Computed values

Calculations on Cu2GaBSe4 (space group #82) with HSEsol yield an E_f of -0.44 eV/atom.
Calculations on Y8Al7RhO24 (space group #2) with r2SCAN0 yield an E_f of -3.56 eV/atom.
Calculations on Y2Ni2Au (space group Cmmm) with r²SCAN yield an E_f of -0.59 eV/atom.
With r2SCANh, we obtain for Ga16PN15 (space group #229) an E_f of -0.09 eV/atom.